Relaxed structures from a DFT study of interstitial Co at the perfect screw dislocation in Si (Fd-3m)

They can include metastable forms and reference structures, such as a clean host or a free molecule. Learned potentials proposed many of the starting structures, and made any amorphous part.

The defect in the dipole's cell (CoSi576, charge +1, net moment 2 μB), relaxed in r2SCAN:
577
Lattice="20.3435 -18.8596 1.9249 19.8426 18.8596 -1.9245 0 0 15.3992" pbc="T T T"
Si 28.888 9.81 -0.952
Si 13.283 8.969 -0.692
Si 26.65 9.08 -0.724
Si 13.278 6.613 -0.625
Si 15.502 9.776 -0.556
Si 24.412 13.01 -0.572
Si 17.76 5.877 -0.457
Si 24.427 5.93 -0.518
Si 19.971 9.04 -0.49
Si 22.193 9.846 -0.53
Si 15.502 12.136 -0.529
Si 22.189 12.204 -0.483
Si 19.978 6.684 -0.444
Si 17.722 12.934 -0.449
Si 22.216 2.765 -0.28
Si 17.789 3.523 -0.315
Si 17.705 15.289 -0.321
Si 19.916 16.104 -0.297
Si 19.855 18.456 -0.055
Si 15.733 0.364 -0.026
Si 39.063 0.387 -0.001
Si 13.569 -0.453 0.05
Si 5.599 0.441 0.078
Si 28.776 0.539 0.309
Si 24.641 -3.506 0.4
Si 13.503 -2.813 0.361
Si 5.49 2.785 0.355
Si 34.522 3.475 0.383
Si 26.862 -2.697 0.545
Si 32.301 2.66 0.533
Si 11.319 -3.704 0.644
Si 7.721 3.509 0.607
Si 11.306 -6.024 0.719
Si 7.711 5.883 0.703
Si 29.144 -6.673 0.842
Si 30.001 6.697 0.875
Si 30.017 9.049 0.936
Si 9.054 -6.689 1.045
Si 9.925 9.016 0.972
Si 9.925 6.652 1.051
Si 31.361 -5.91 1.187
Si 27.754 6.013 1.187
Si 12.161 9.758 1.192
Si 25.541 9.854 1.248
Si 31.358 -3.539 1.287
Si 27.736 3.694 1.273
Si 14.407 5.847 1.348
Si 25.544 12.217 1.305
Si 6.765 -2.665 1.378
Si 12.204 2.679 1.352
Si 16.63 6.647 1.441
Si 23.316 6.712 1.417
Si 16.624 9.003 1.387
Si 23.314 9.068 1.38
Si 18.845 9.807 1.433
Si 14.382 12.911 1.387
Si 4.547 -3.487 1.499
Si 33.586 -2.802 1.52
Si 25.554 2.796 1.55
Si 14.424 3.488 1.496
Si 21.098 5.905 1.49
Si 18.839 12.162 1.472
Si 21.057 12.968 1.464
Si 10.287 -0.55 1.604
Si 18.906 2.736 1.648
Si 21.114 3.549 1.631
Si 21.032 15.322 1.601
Si 33.487 -0.457 1.797
Si 23.329 -0.383 1.925
Si 2.201 0.416 1.9
Si 12.405 0.354 1.885
Si 18.984 0.386 1.909
Si 25.492 0.436 1.851
Si 35.709 0.36 1.901
Si 16.779 -0.431 1.958
Si 6.679 -0.34 2.026
Si 19.159 -16.122 2.172
Si 21.371 -15.305 2.195
Si 21.275 -3.541 2.211
Si 16.83 -2.784 2.188
Si 21.348 -12.951 2.33
Si 19.086 -6.701 2.339
Si 14.618 -3.588 2.292
Si 23.485 -2.725 2.259
Si 35.662 2.704 2.252
Si 4.366 3.575 2.28
Si 16.883 -12.219 2.371
Si 23.567 -12.148 2.406
Si 16.875 -9.861 2.423
Si 23.565 -9.79 2.44
Si 19.097 -9.057 2.381
Si 14.631 -5.943 2.421
Si 21.305 -5.895 2.35
Si 14.66 -13.022 2.465
Si 25.788 -6.629 2.515
Si 10.155 -2.775 2.512
Si 12.413 -9.087 2.626
Si 25.784 -8.984 2.578
Si 12.417 -6.739 2.632
Si 28.038 -3.497 2.586
Si 31.147 3.488 2.569
Si 28.026 -5.865 2.704
Si 8.814 2.868 2.655
Si 31.152 5.853 2.706
Si 28.795 0.567 2.824
Si 8.712 0.562 2.931
Si 28.888 9.84 2.913
Si 7.935 -5.868 3.038
Si 11.058 5.85 3.045
Si 32.511 -6.753 3.109
Si 28.902 2.871 3.104
Si 7.948 -3.499 3.155
Si 30.247 -2.775 3.223
Si 11.061 3.483 3.185
Si 13.282 6.635 3.233
Si 26.654 6.725 3.17
Si 13.277 8.997 3.168
Si 26.659 9.081 3.153
Si 24.434 5.936 3.339
Si 15.504 9.778 3.296
Si 22.19 9.84 3.319
Si 15.501 12.132 3.322
Si 24.409 12.999 3.269
Si 34.719 -3.594 3.435
Si 17.754 5.871 3.391
Si 19.974 6.679 3.404
Si 19.968 9.035 3.358
Si 22.187 12.197 3.364
Si 17.719 12.939 3.404
Si 36.931 -2.788 3.543
Si 3.398 -2.719 3.481
Si 15.562 2.7 3.48
Si 17.777 3.515 3.535
Si 24.449 3.582 3.473
Si 17.7 15.294 3.532
Si 22.24 2.769 3.574
Si 19.91 16.107 3.559
Si 26.762 -0.341 3.72
Si 3.245 -0.378 3.816
Si 36.888 -0.435 3.77
Si 15.606 0.357 3.834
Si 22.283 0.418 3.836
Si 32.503 0.355 3.841
Si 39.092 0.384 3.825
Si 19.841 18.457 3.821
Si 13.381 -0.458 3.933
Si 20.095 -0.403 3.862
Si 5.41 0.436 3.897
Si 22.501 -16.094 4.092
Si 18.037 -15.343 4.13
Si 17.949 -3.569 4.128
Si 20.159 -2.754 4.107
Si 30.386 -0.551 4.125
Si 24.633 -3.488 4.244
Si 13.49 -2.802 4.211
Si 5.475 2.795 4.208
Si 34.529 3.489 4.237
Si 18.011 -12.987 4.273
Si 24.689 -12.931 4.333
Si 20.23 -12.179 4.265
Si 20.222 -9.822 4.307
Si 15.755 -6.726 4.333
Si 22.437 -6.658 4.3
Si 17.972 -5.924 4.258
Si 13.539 -12.239 4.436
Si 15.758 -9.082 4.364
Si 22.444 -9.017 4.35
Si 24.659 -5.85 4.396
Si 26.852 -2.667 4.362
Si 32.31 2.677 4.382
Si 26.911 -12.15 4.506
Si 13.539 -9.886 4.502
Si 26.91 -9.795 4.519
Si 11.259 -3.525 4.46
Si 7.659 3.685 4.494
Si 11.266 -5.899 4.557
Si 7.67 6.005 4.569
Si 29.147 -6.686 4.693
Si 30.019 6.656 4.697
Si 29.139 -9.044 4.766
Si 9.928 9.027 4.823
Si 30.02 9.018 4.771
Si 9.049 -6.66 4.91
Si 9.922 6.668 4.897
Si 31.399 -6.023 5.016
Si 27.802 5.893 5.044
Si 31.415 -3.705 5.087
Si 27.808 3.522 5.146
Si 12.157 9.778 5.069
Si 25.529 9.874 5.098
Si 6.775 -2.698 5.2
Si 12.213 2.649 5.23
Si 14.407 5.834 5.197
Si 16.625 9.001 5.238
Si 23.311 9.069 5.231
Si 25.531 12.227 5.16
Si 14.386 12.902 5.243
Si 4.553 -3.503 5.338
Si 21.095 5.908 5.339
Si 16.629 6.642 5.293
Si 23.312 6.712 5.266
Si 18.848 9.806 5.283
Si 18.844 12.163 5.32
Si 21.064 12.972 5.313
Si 33.603 -2.819 5.363
Si 25.579 2.79 5.396
Si 14.431 3.471 5.351
Si 21.042 15.328 5.447
Si 8.692 0.532 5.452
Si 18.908 2.738 5.493
Si 21.121 3.554 5.476
Si 33.678 -0.463 5.664
Si 6.574 -0.373 5.731
Si 18.968 0.386 5.737
Si 25.674 0.444 5.658
Si 16.778 -0.433 5.762
Si 23.453 -0.373 5.762
Si 2.203 0.415 5.801
Si 35.842 0.357 5.751
Si 12.301 0.324 5.88
Si 19.182 -16.125 6.009
Si 21.389 -15.313 6.038
Si 16.824 -2.784 6.029
Si 14.614 -3.593 6.137
Si 21.286 -3.53 6.065
Si 23.501 -2.716 6.115
Si 35.714 2.699 6.072
Si 4.361 3.574 6.139
Si 21.358 -12.957 6.177
Si 16.887 -12.21 6.222
Si 19.101 -9.049 6.233
Si 19.092 -6.693 6.192
Si 21.312 -5.886 6.202
Si 14.667 -13.014 6.32
Si 23.576 -12.153 6.256
Si 16.88 -9.853 6.275
Si 23.567 -9.797 6.289
Si 14.631 -5.948 6.262
Si 12.408 -9.088 6.446
Si 25.793 -9.015 6.421
Si 12.409 -6.731 6.434
Si 25.785 -6.652 6.358
Si 28.008 -3.5 6.403
Si 8.822 2.755 6.362
Si 31.142 3.481 6.419
Si 28.01 -5.867 6.544
Si 10.164 -2.883 6.507
Si 30.369 -0.577 6.642
Si 31.142 5.849 6.557
Si 10.267 -0.577 6.783
Si 28.892 9.809 6.752
Si 7.917 -5.861 6.901
Si 30.257 -2.883 6.924
Si 11.041 5.848 6.887
Si 32.502 -6.726 7.004
Si 7.917 -3.496 7.037
Si 11.029 3.479 7.007
Si 26.653 6.724 6.971
Si 13.283 8.969 7.011
Si 26.657 9.074 6.976
Si 28.937 2.762 7.078
Si 13.277 6.612 7.077
Si 15.503 9.773 7.148
Si 24.411 13.01 7.129
Si 17.761 5.878 7.243
Si 24.437 5.929 7.179
Si 19.971 9.041 7.21
Si 22.192 9.846 7.17
Si 15.505 12.131 7.176
Si 22.188 12.204 7.217
Si 34.72 -3.608 7.281
Si 3.417 -2.72 7.324
Si 15.579 2.707 7.337
Si 24.459 3.576 7.318
Si 19.978 6.685 7.256
Si 17.723 12.932 7.254
Si 36.926 -2.789 7.403
Si 22.244 2.767 7.418
Si 17.789 3.524 7.386
Si 17.705 15.287 7.38
Si 19.915 16.104 7.405
Si 32.415 0.314 7.53
Si 22.291 0.415 7.644
Si 19.855 18.455 7.648
Si 3.376 -0.376 7.676
Si 20.082 -0.402 7.692
Si 26.648 -0.376 7.697
Si 36.887 -0.44 7.664
Si 15.734 0.365 7.675
Si 39.072 0.384 7.699
Si 13.57 -0.452 7.751
Si 5.6 0.441 7.779
Si 28.766 0.533 7.938
Si 22.493 -16.092 7.957
Si 18.069 -15.336 7.965
Si 17.942 -3.563 7.975
Si 20.154 -2.752 7.953
Si 34.584 3.481 8.041
Si 18.021 -12.984 8.117
Si 20.237 -12.177 8.11
Si 22.436 -6.663 8.149
Si 17.966 -5.92 8.107
Si 24.638 -3.507 8.095
Si 13.504 -2.812 8.062
Si 32.395 2.643 8.141
Si 5.489 2.786 8.057
Si 24.691 -12.929 8.194
Si 20.225 -9.822 8.155
Si 15.754 -9.081 8.214
Si 22.445 -9.019 8.198
Si 15.746 -6.724 8.184
Si 24.659 -5.864 8.242
Si 26.858 -2.698 8.234
Si 13.53 -12.228 8.283
Si 13.526 -9.865 8.348
Si 11.319 -3.703 8.346
Si 7.719 3.51 8.308
Si 26.906 -12.128 8.405
Si 26.908 -9.777 8.397
Si 11.307 -6.023 8.421
Si 7.711 5.885 8.403
Si 29.142 -6.668 8.538
Si 29.143 -9.033 8.618
Si 30.021 6.657 8.553
Si 30.027 9.022 8.63
Si 9.057 -6.69 8.749
Si 9.925 9.019 8.671
Si 9.925 6.654 8.751
Si 31.357 -5.901 8.883
Si 27.768 6.007 8.886
Si 12.159 9.764 8.892
Si 25.543 9.85 8.946
Si 31.355 -3.522 8.967
Si 27.785 3.683 8.956
Si 14.408 5.847 9.048
Si 25.545 12.215 9.004
Si 6.764 -2.664 9.08
Si 12.203 2.679 9.051
Si 16.63 6.647 9.142
Si 23.319 6.709 9.113
Si 16.625 9.003 9.09
Si 23.316 9.066 9.078
Si 18.845 9.807 9.134
Si 14.38 12.912 9.09
Si 4.546 -3.486 9.2
Si 33.598 -2.832 9.204
Si 14.423 3.488 9.195
Si 21.101 5.904 9.188
Si 18.839 12.162 9.174
Si 21.056 12.968 9.165
Si 10.286 -0.55 9.304
Si 18.913 2.736 9.344
Si 25.581 2.795 9.252
Si 21.124 3.548 9.323
Si 21.031 15.322 9.302
Si 33.501 -0.497 9.456
Si 25.511 0.437 9.549
Si 23.342 -0.381 9.626
Si 35.714 0.345 9.589
Si 2.202 0.416 9.603
Si 12.404 0.354 9.585
Si 18.986 0.385 9.609
Si 16.78 -0.432 9.658
Si 6.679 -0.339 9.727
Si 19.164 -16.124 9.871
Si 21.374 -15.306 9.898
Si 21.277 -3.539 9.911
Si 16.83 -2.785 9.888
Si 35.661 2.689 9.937
Si 21.349 -12.951 10.03
Si 19.088 -6.699 10.038
Si 21.307 -5.893 10.05
Si 14.619 -3.59 9.992
Si 23.489 -2.724 9.958
Si 4.364 3.575 9.983
Si 16.89 -12.216 10.067
Si 23.568 -12.148 10.107
Si 16.878 -9.859 10.121
Si 23.565 -9.789 10.14
Si 19.1 -9.055 10.08
Si 14.631 -5.946 10.121
Si 31.231 3.428 10.143
Si 14.669 -13.023 10.153
Si 25.787 -6.627 10.214
Si 10.155 -2.774 10.213
Si 12.415 -9.094 10.323
Si 25.785 -8.983 10.278
Si 12.417 -6.744 10.332
Si 28.025 -3.494 10.278
Si 28.025 -5.864 10.403
Si 28.773 0.527 10.439
Si 8.814 2.869 10.354
Si 31.141 5.795 10.409
Si 8.712 0.563 10.631
Si 28.891 9.825 10.604
Si 7.935 -5.869 10.738
Si 11.058 5.851 10.744
Si 32.507 -6.743 10.806
Si 26.66 9.075 10.85
Si 7.947 -3.499 10.856
Si 30.235 -2.771 10.908
Si 28.816 2.87 10.871
Si 11.061 3.484 10.884
Si 13.282 6.637 10.932
Si 26.654 6.717 10.867
Si 13.277 9 10.866
Si 24.432 5.934 11.037
Si 15.503 9.782 10.998
Si 22.19 9.839 11.017
Si 15.498 12.139 11.026
Si 24.409 12.999 10.966
Si 34.715 -3.59 11.138
Si 17.754 5.87 11.09
Si 19.973 6.677 11.101
Si 19.969 9.034 11.057
Si 22.187 12.196 11.064
Si 17.717 12.94 11.105
Si 36.929 -2.788 11.244
Si 3.397 -2.719 11.181
Si 15.562 2.698 11.177
Si 17.777 3.513 11.23
Si 24.45 3.58 11.166
Si 17.696 15.296 11.235
Co 30.636 1.609 11.296
Si 22.24 2.766 11.269
Si 19.908 16.107 11.26
Si 26.77 -0.348 11.43
Si 3.245 -0.378 11.518
Si 36.879 -0.435 11.472
Si 32.507 0.3 11.476
Si 15.604 0.356 11.532
Si 22.291 0.416 11.536
Si 39.086 0.383 11.527
Si 19.835 18.457 11.523
Si 13.379 -0.46 11.632
Si 20.1 -0.404 11.562
Si 5.409 0.436 11.598
Si 22.498 -16.094 11.797
Si 18.035 -15.348 11.833
Si 17.948 -3.572 11.828
Si 20.16 -2.756 11.807
Si 24.631 -3.49 11.946
Si 13.489 -2.805 11.91
Si 30.362 -0.59 11.922
Si 5.475 2.795 11.908
Si 34.523 3.476 11.926
Si 18.006 -12.991 11.973
Si 24.689 -12.93 12.034
Si 20.228 -12.182 11.965
Si 20.22 -9.824 12.007
Si 15.751 -6.733 12.033
Si 22.435 -6.659 12
Si 17.97 -5.928 11.957
Si 13.531 -12.265 12.127
Si 15.753 -9.093 12.063
Si 22.443 -9.019 12.05
Si 24.659 -5.853 12.097
Si 26.853 -2.676 12.07
Si 26.911 -12.148 12.207
Si 13.532 -9.904 12.2
Si 26.911 -9.793 12.22
Si 11.258 -3.528 12.159
Si 32.29 2.765 12.219
Si 7.66 3.686 12.194
Si 11.266 -5.904 12.256
Si 7.67 6.005 12.269
Si 29.145 -6.682 12.393
Si 30.007 6.633 12.398
Si 29.14 -9.042 12.466
Si 9.929 9.028 12.522
Si 30.016 9.003 12.464
Si 9.051 -6.67 12.605
Si 9.922 6.669 12.596
Si 31.395 -6.01 12.712
Si 31.41 -3.684 12.789
Si 27.783 5.893 12.753
Si 12.157 9.782 12.765
Si 25.528 9.873 12.794
Si 6.774 -2.697 12.898
Si 12.214 2.649 12.928
Si 27.739 3.521 12.895
Si 14.407 5.833 12.895
Si 16.625 9.001 12.937
Si 23.31 9.068 12.929
Si 25.53 12.226 12.856
Si 14.378 12.922 12.942
Si 4.553 -3.504 13.037
Si 14.432 3.47 13.049
Si 21.092 5.907 13.037
Si 16.629 6.642 12.992
Si 23.308 6.711 12.965
Si 18.848 9.805 12.981
Si 18.843 12.163 13.019
Si 21.064 12.971 13.011
Si 33.594 -2.793 13.059
Si 25.528 2.786 13.116
Si 21.042 15.328 13.146
Si 8.693 0.532 13.152
Si 18.903 2.736 13.188
Si 21.114 3.552 13.17
Si 6.574 -0.373 13.431
Si 33.645 -0.417 13.369
Si 18.966 0.384 13.434
Si 25.684 0.442 13.374
Si 16.777 -0.436 13.46
Si 23.458 -0.377 13.465
Si 2.199 0.414 13.501
Si 35.827 0.364 13.451
Si 12.301 0.323 13.578
Si 19.169 -16.127 13.719
Si 21.38 -15.315 13.743
Si 16.822 -2.787 13.728
Si 14.612 -3.597 13.836
Si 21.284 -3.533 13.766
Si 23.501 -2.719 13.818
Si 35.673 2.7 13.801
Si 4.36 3.574 13.838
Si 21.354 -12.959 13.878
Si 16.88 -12.218 13.922
Si 19.097 -9.054 13.932
Si 19.089 -6.697 13.892
Si 21.31 -5.889 13.902
Si 14.651 -13.019 14.024
Si 23.573 -12.155 13.956
Si 16.873 -9.858 13.975
Si 23.564 -9.799 13.989
Si 14.629 -5.953 13.961
Si 12.404 -9.099 14.144
Si 25.791 -9.017 14.123
Si 12.406 -6.739 14.132
Si 25.783 -6.655 14.06
Si 28.005 -3.506 14.112
Si 8.824 2.755 14.061
Si 28.008 -5.873 14.249
Si 10.164 -2.884 14.205
Si 31.091 3.549 14.207
Si 31.125 5.901 14.291
Si 30.366 -0.595 14.419
Si 10.267 -0.578 14.482
Si 7.917 -5.864 14.596
Si 30.255 -2.903 14.647
Si 11.042 5.847 14.586
Si 32.5 -6.72 14.7
Si 7.917 -3.498 14.734
Si 11.031 3.479 14.706
Si 26.64 6.733 14.677
Si 28.893 2.768 14.806
Si 34.708 -3.579 14.988
Si 3.417 -2.721 15.022
Si 15.579 2.706 15.036
Si 24.419 3.575 15.031
Si 36.921 -2.782 15.103
Si 32.397 0.341 15.262
Si 22.283 0.413 15.341
Si 3.375 -0.377 15.375
Si 20.077 -0.405 15.388
Si 26.661 -0.371 15.418
Si 36.872 -0.432 15.369
Si 22.492 -16.092 15.657
Si 18.042 -15.337 15.674
Si 17.94 -3.565 15.675
Si 20.151 -2.754 15.653
Si 18.013 -12.984 15.821
Si 20.232 -12.179 15.809
Si 22.435 -6.664 15.85
Si 17.964 -5.921 15.807
Si 24.69 -12.93 15.893
Si 20.221 -9.824 15.855
Si 15.752 -9.08 15.915
Si 22.443 -9.021 15.898
Si 15.745 -6.723 15.884
Si 24.658 -5.864 15.944
Si 13.525 -12.224 15.993
Si 26.905 -12.13 16.105
Si 13.525 -9.861 16.05
Si 26.907 -9.78 16.097
Si 29.143 -9.037 16.319
